DFT results

1. wurtzite aluminum nitride, Ti_Al–Si_Al complex, charge -1, spin 3/2, about C1 symmetry, nucleus: Al with 4 N at 1.80 to 1.90 Å, 3.19 Å from the atom with the most spin: HSE (remark: the isotropic part lacks core polarization) smallest-magnitude principal value of the ²⁷Al hyperfine tensor 13.9 MHz, aluminum-27 A-tensor principal value ranked second by magnitude 14.1 MHz, ²⁷Al principal hyperfine constant Aii (largest in magnitude) 16.4 MHz